Computed values

orthorhombic MgFeF4(100) [Cmmm], t_film = 6.7 Å by HSEsol -> ionization potential (IP) 7.10 eV
trigonal InScN2(11-20) [P3m1], t_film = 7.1 Å by GGA-PBEsol -> ionization potential (IP) 4.65 eV
orthorhombic titanium(IV) oxide(010) [Pnma], t_film = 7.5 Å by revPBE -> ionization potential (IP) 7.53 eV [experimental value: TiO2 (anatase, I41/amd): ionisation energy = 7.3 eV (valence band maximum relative to vacuum)]
monoclinic aluminum orthoniobate(100), t_film = 5.8 Å by GGA-PBEsol -> ionization potential (IP) 7.58 eV
rhombohedral Sn3S2Se4 [R3], 2D slab, 2-layer-thick film by PBE+D3(BJ) (remark: doubtful) -> ionization potential (IP) 6.23 eV
double perovskite strontium magnesium tungstate(100) [I4/m], t_film = 11.0 Å by LDA -> ionization potential (IP) 5.77 eV
rhombohedral InAlSb2(11-20) [R3m], t_film = 4.5 Å by HSE06 -> ionization potential (IP) 5.38 eV
BaSrF2I2, sheet by GGA-PBEsol -> ionization potential (IP) 6.79 eV
monoclinic Ga2Al2N3As(010) [Cm], t_film = 5.1 Å by GGA-PBE -> ionization potential (IP) 5.21 eV
orthorhombic lead monoselenide [Cmcm], 2D slab, 4-layer-thick film by HSEsol -> ionization potential (IP) 4.88 eV
Mg2CdZnO4 [Amm2], (010) surface, 12.0 Å film by PBE+D3 -> ionization potential (IP) 5.45 eV
orthorhombic zirconium oxide(100) [Pca21], t_film = 7.9 Å by GGA-PBE -> ionization potential (IP) 7.14 eV
TeO2 [P43212], (001) surface, 7.4 Å film by PBE+D3(BJ) -> ionization potential (IP) 6.37 eV
rhombohedral Li2NbBiO6(11-20) [R-3], t_film = 7.9 Å by GGA-PBEsol -> ionization potential (IP) 7.04 eV
rhombohedral In2TeSe [R3m], 2D slab, 1-layer slab by HSE06@PBE (remark: doubtful) -> ionization potential (IP) 5.65 eV
trigonal Cd2SeTe(11-20) [P3m1], t_film = 8.8 Å by LDA -> ionization potential (IP) 5.73 eV